Formula & Space group & Method & Remark & Result \\
\hline
CuIn$_{3}$Sb$_{2}$S$_{2}$ & P$\bar{4}$m2, No. 115 & HSE06 & - & shear modulus (Hill average) 22.29 GPa; Young's modulus (Hill average) 58.56 GPa; elastic constant C11 93.98 GPa; elastic constant C12 29.59 GPa; elastic constant C13 42.06 GPa; elastic constant C33 61.04 GPa \\
NaInGa2S4 & I4/m & PET-OMat-S (machine-learned potential) & - & shear modulus (Hill average) 9.70 GPa; Young's modulus (Hill average) 26.10 GPa; highest zone-centre vibration of the computed cell 362.1 cm⁻¹; Poisson's ratio (Hill average) 0.345 \\
Ba$_{2}$CaZn$_{3}$O$_{3}$S$_{3}$ & R3, No. 146 & MACE-MPA-0 (machine-learned potential) & - & shear modulus (Hill average) 22.78 GPa; Young's modulus (Hill average) 60.17 GPa; highest zone-centre vibration of the computed cell 498.4 cm⁻¹; energy of mixing from BaZnOS and CaZnOS in the P3m1 structure 2.323 meV/atom; Poisson's ratio (Hill average) 0.321; longitudinal speed of sound in a polycrystal 4.423 km/s \\
Hf$_{4}$ZnSnC$_{2}$ & P$\bar{6}$m2, No. 187 & SevenNet-l3i5 (machine-learned potential) & - & shear modulus (Hill average) 57.13 GPa; Young's modulus (Hill average) 149.8 GPa; elastic constant C11 210.0 GPa; elastic constant C12 101.6 GPa; elastic constant C13 95.18 GPa; elastic constant C33 189.7 GPa \\
Na$_{2}$SbInTe$_{4}$ & P2/m, No. 10 & MACE-MPA-0 (machine-learned potential) & - & shear modulus (Hill average) 13.29 GPa; Young's modulus (Hill average) 33.91 GPa; Poisson's ratio (Hill average) 0.275; longitudinal speed of sound in a polycrystal 2.871 km/s; transverse speed of sound in a polycrystal 1.599 km/s; elastic Debye temperature 167.6 K \\
LuSbO$_{3}$ & R3m, No. 160 & PBEsol & - & shear modulus (Hill average) 27.43 GPa; Young's modulus (Hill average) 73.44 GPa; highest zone-centre vibration of the computed cell 704.5 cm⁻¹; Poisson's ratio (Hill average) 0.339; longitudinal speed of sound in a polycrystal 4.032 km/s; transverse speed of sound in a polycrystal 1.991 km/s \\
KAuS2 & P4/mbm & SevenNet-0 (machine-learned potential) & - & shear modulus (Hill average) 7.22 GPa; Young's modulus (Hill average) 18.93 GPa; elastic constant C11 23.90 GPa; elastic constant C12 11.55 GPa; elastic constant C13 6.43 GPa; elastic constant C33 61.73 GPa \\
Sr$_{3}$PtO$_{4}$ & I4/mmm, No. 139 & MACE-MPA-0 (machine-learned potential) & - & shear modulus (Hill average) 26.83 GPa; Young's modulus (Hill average) 73.30 GPa; elastic constant C11 214.1 GPa; elastic constant C12 106.8 GPa; elastic constant C13 22.07 GPa; elastic constant C33 140.0 GPa \\
Hf$_{2}$Al & P$\bar{6}$2m, No. 189 & PET-MAD-S 1.6 (machine-learned potential) & - & shear modulus (Hill average) 46.40 GPa; Young's modulus (Hill average) 120.0 GPa; elastic constant C11 134.6 GPa; elastic constant C12 56.78 GPa; elastic constant C13 83.33 GPa; elastic constant C33 178.6 GPa \\
Hg$_{3}$Zn$_{3}$S$_{2}$Te$_{4}$ & P3m1, No. 156 & Stillinger-Weber (force field) & - & shear modulus (Hill average) 18.65 GPa; Young's modulus (Hill average) 50.39 GPa; elastic constant C11 78.35 GPa; elastic constant C12 44.84 GPa; elastic constant C13 42.51 GPa; elastic constant C33 92.43 GPa \\
Na$_{3}$In$_{2}$GaO$_{6}$ & C2/m, No. 12 & SevenNet-l3i5 (machine-learned potential) & - & shear modulus (Hill average) 41.09 GPa; Young's modulus (Hill average) 107.7 GPa; Poisson's ratio (Hill average) 0.311 \\
BeHg$_{3}$S$_{2}$Se$_{2}$ & Fmm2, No. 42 & PBEsol & - & shear modulus (Hill average) 21.23 GPa; Young's modulus (Hill average) 57.13 GPa; highest zone-centre vibration of the computed cell 522.2 cm⁻¹; energy of mixing from Be2SSe and Hg2SSe in the P-4m2 structure 23.16 meV/atom; Poisson's ratio (Hill average) 0.345; longitudinal speed of sound in a polycrystal 3.494 km/s \\
Na$_{6}$OTe$_{2}$ & P$\bar{3}$m1, No. 164 & PBEsol+D4 & - & shear modulus (Hill average) 17.15 GPa; Young's modulus (Hill average) 42.51 GPa; elastic constant C11 50.61 GPa; elastic constant C12 15.53 GPa; elastic constant C13 17.17 GPa \\
NiZnAl & Pmmm, No. 47 & SevenNet-0 (machine-learned potential) & doubtful: it relaxed to a cell whose proportions differ from the given one's by over 8% & shear modulus (Hill average) 33.12 GPa; Young's modulus (Hill average) 89.41 GPa; Poisson's ratio (Hill average) 0.350; longitudinal speed of sound in a polycrystal 5.085 km/s; transverse speed of sound in a polycrystal 2.444 km/s; elastic Debye temperature 331.1 K \\
BaBiPO$_{6}$ & P312, No. 149 & PBEsol & - & shear modulus (Hill average) 41.01 GPa; Young's modulus (Hill average) 108.3 GPa; elastic constant C11 206.8 GPa; elastic constant C12 110.0 GPa; elastic constant C13 51.59 GPa \\
LaRhF6 & R-3 & PBEsol & - & shear modulus (Hill average) 11.53 GPa; Young's modulus (Hill average) 22.68 GPa; elastic constant C11 18.13 GPa; elastic constant C12 -8.43 GPa; elastic constant C13 8.53 GPa \\
ordered Si$_{0.5}$Ge$_{0.125}$Sn$_{0.375}$ & Cmm2, No. 35 & PET-MAD-S 1.6 (machine-learned potential) & - & shear modulus (Hill average) 34.90 GPa; Young's modulus (Hill average) 88.27 GPa; Poisson's ratio (Hill average) 0.264; Vickers hardness (empirical estimate) 5.271 GPa; longitudinal speed of sound in a polycrystal 4.981 km/s; transverse speed of sound in a polycrystal 2.819 km/s \\
Cd2Al2Se5 & P-3m1 & rVV10 & - & shear modulus (Hill average) 17.34 GPa; Young's modulus (Hill average) 45.51 GPa; elastic constant C11 77.60 GPa; elastic constant C12 36.20 GPa; elastic constant C13 21.40 GPa; elastic constant C33 58.00 GPa \\
TiV3 & Fm-3m & PET-MAD-S 1.6 (machine-learned potential) & - & shear modulus (Hill average) 8.78 GPa; Young's modulus (Hill average) 25.75 GPa; elastic constant C11 145.5 GPa; elastic constant C12 116.3 GPa; elastic constant C44 6.17 GPa; Poisson's ratio (Hill average) 0.466 \\
ScAgCuIn & F$\bar{4}$3m, No. 216 & PET-MAD-S 1.6 (machine-learned potential) & - & shear modulus (Hill average) 32.40 GPa; Young's modulus (Hill average) 86.09 GPa; elastic constant C11 101.3 GPa; elastic constant C12 74.86 GPa; elastic constant C44 58.09 GPa; Poisson's ratio (Hill average) 0.329 \\
Zn3Sn2SiP6 & C2 & PET-OMat-S (machine-learned potential) & - & shear modulus (Hill average) 43.00 GPa; Young's modulus (Hill average) 107.2 GPa; Poisson's ratio (Hill average) 0.246; longitudinal speed of sound in a polycrystal 5.576 km/s; transverse speed of sound in a polycrystal 3.234 km/s; elastic Debye temperature 382.6 K \\
Mg$_{2}$SiSeS$_{3}$ & P1, No. 1 & PET-OMAD-S (machine-learned potential) & - & shear modulus (Hill average) 17.69 GPa; Young's modulus (Hill average) 45.66 GPa; Poisson's ratio (Hill average) 0.290; longitudinal speed of sound in a polycrystal 4.743 km/s; transverse speed of sound in a polycrystal 2.579 km/s; elastic Debye temperature 303.6 K \\
MoPt2Au2 & P-3m1 & SevenNet-l3i5 (machine-learned potential) & - & shear modulus (Hill average) 18.40 GPa; Young's modulus (Hill average) 53.44 GPa; elastic constant C11 239.2 GPa; elastic constant C12 189.6 GPa; elastic constant C13 148.0 GPa; elastic constant C33 227.9 GPa \\
Ag$_{2}$HfCl$_{6}$ & R$\bar{3}$, No. 148 & PBEsol & - & shear modulus (Hill average) 6.25 GPa; Young's modulus (Hill average) 16.44 GPa; elastic constant C11 20.53 GPa; elastic constant C12 11.21 GPa; elastic constant C13 9.77 GPa \\
ordered Sr$_{0.75}$Ca$_{0.25}$Sb$_{2}$ & Cm, No. 8 & PBEsol & - & shear modulus (Hill average) 20.49 GPa; Young's modulus (Hill average) 51.79 GPa; highest zone-centre vibration of the computed cell 172.9 cm⁻¹; energy of mixing from SrSb2 and CaSb2 in the P21/m structure 5.387 meV/atom; Poisson's ratio (Hill average) 0.264; longitudinal speed of sound in a polycrystal 3.273 km/s \\
Ba$_{2}$ZnPb & Fm$\bar{3}$m, No. 225 & SevenNet-0 (machine-learned potential) & - & shear modulus (Hill average) 6.93 GPa; Young's modulus (Hill average) 18.61 GPa; elastic constant C11 24.99 GPa; elastic constant C12 17.02 GPa; elastic constant C44 10.05 GPa; Poisson's ratio (Hill average) 0.342 \\
KNa$_{2}$As & R3m, No. 160 & PET-MAD-S 1.6 (machine-learned potential) & - & shear modulus (Hill average) 10.17 GPa; Young's modulus (Hill average) 24.98 GPa; elastic constant C11 46.10 GPa; elastic constant C12 12.08 GPa; elastic constant C13 1.63 GPa; elastic constant C33 24.85 GPa \\
NaBaCaAgBr6 & R3 & PBEsol & - & shear modulus (Hill average) 5.99 GPa; Young's modulus (Hill average) 16.53 GPa; elastic constant C11 30.97 GPa; elastic constant C12 20.05 GPa; elastic constant C13 19.27 GPa; elastic constant C33 28.92 GPa \\
TaSn & P2$_{1}$3, No. 198 & PET-OMAD-S (machine-learned potential) & - & shear modulus (Hill average) 29.11 GPa; Young's modulus (Hill average) 82.10 GPa; elastic constant C11 250.7 GPa; elastic constant C12 103.0 GPa; elastic constant C44 13.77 GPa; Poisson's ratio (Hill average) 0.410 \\
ZnSiSe3 & R-3 & SevenNet-l3i5 (machine-learned potential) & - & shear modulus (Hill average) 7.97 GPa; Young's modulus (Hill average) 21.38 GPa; elastic constant C11 93.36 GPa; elastic constant C12 59.19 GPa; elastic constant C13 2.92 GPa; elastic constant C33 9.05 GPa \\
IrPt$_{3}$Si$_{8}$ & Pm$\bar{3}$m, No. 221 & MACE-MPA-0 (machine-learned potential) & - & shear modulus (Hill average) 30.55 GPa; Young's modulus (Hill average) 86.07 GPa; elastic constant C11 208.9 GPa; elastic constant C12 131.1 GPa; elastic constant C44 25.97 GPa; Poisson's ratio (Hill average) 0.409 \\
CaAg$_{2}$Ga & R$\bar{3}$m, No. 166 & PET-OMAD-S (machine-learned potential) & - & shear modulus (Hill average) 22.83 GPa; Young's modulus (Hill average) 58.84 GPa; elastic constant C11 121.7 GPa; elastic constant C12 52.86 GPa; elastic constant C13 26.38 GPa; elastic constant C33 40.45 GPa \\